First-principles data

- NaLiAl₂O₄ (space group Pc), (100) biaxial strain, ε = -1%: WC hole mass (harmonic mean over directions) 2.946 m_e
- Mn₆PbGaC₂ (space group P4/mmm): GGA-PBEsol net magnetic moment 0.88 μB per atom
- rocksalt lead selenide (space group Fm3̄m), (001) biaxial strain, ε = +0.8%: GFN1-xTB (tight binding) energy relative to the unstrained cell 2.959 meV/atom, mean in-plane stress, positive in tension 2.217 GPa
- ordered Sn₀.₅Ge₀.₅O₂ (space group P2/c), (100) biaxial strain, ε = -1.2%: rigid-ion Morse (force field) volume 10.4 Å³ per atom
- InHF₂ (space group P4/mmm), (001) biaxial strain, ε = +3%: HSE06@PBE calculated smallest direct gap 3.458 eV
- 2H delafossite copper indium oxide: GGA-PBE calculated band gap 0.40 eV
- MgSc₂SiO₆ (space group P6̄m2), keeping the MgIn₂SiO₆ lattice: GGA-PBE calculated smallest direct gap 1.895 eV
- MgIr₂Al (space group Fm3̄m), keeping the MgIr₂Si lattice: r²SCAN (remark: without LO-TO splitting) highest zone-center phonon frequency 392 cm⁻¹